pristine Mo(110) after an uptake of 28.6 H atoms nm⁻², recoil ejection of MoH2 from the surface, kick along the outward normal to the group MoH2 as a whole, which has 6 Mo-Mo and 5 Mo-H bonds to the surface and whose Mo lies 1.59 Å below the highest atom, 0.84 nm² cell at 0 K, one trajectory after a recoil of 6.639 eV, the departing fragment being the kicked atoms with any ligands that hung on them, less any that have broken away; r2SCAN molecular dynamics; inward force on the departing fragment at 193.99 fs: -0.18 eV/Å